DFT results

## YCu2O4 (No. 88)
GGA-PBEsol results
D(E) averaged from about 0.4 eV below to about 0.4 eV above EF: 0.397 states/eV per atom
spin polarisation in the vicinity of the Fermi level: 23.92 %
largest atomic spin magnetic moment: 0.229 Bohr magnetons

## Mg2Cd2ZnS5 (No. 8)
SevenNet-l3i5 (machine-learned potential) results
remark: without LO-TO splitting
maximum zone-center phonon frequency (no LO-TO splitting): 339 cm-1

## ZrNbCAs (No. 164), As(C) (q = 0) (next to 6 Nb), 32-atom supercell
MS0 results
D(E) averaged from about 0.4 eV below to about 0.4 eV above EF: 0.253 states/eV per atom

## In3AlAsSb3 (P3m1), Si substituting for As, 1 in 4
r²SCAN results
substitution energy: 1.43 eV